amorphous SiO2 with 4.1 OH per nm², reaction O-[C4H12NSi]* + HfCpCl3 → O-Hf(C5H5)Cl2* + [C4H12NSi]Cl (HfCpCl3 = trichloro(cyclopentadienyl)hafnium) at a full inhibitor layer of bis(dimethylamino)dimethylsilane (bound by SiMe2(NMe2)2 + H* → SiC4H12N* + C2H7N; 2.1 per nm²), 1.45 nm² cell, gas at 10 Pa; transition-state theory on optB88-vdW//r2SCAN+rVV10 (remark: not checked against measurements; one patch of a glass that a learned potential made; the slab has a lower form; with estimated vibrations); log10(k/s⁻¹) from the adsorbed state at 250 °C -11.4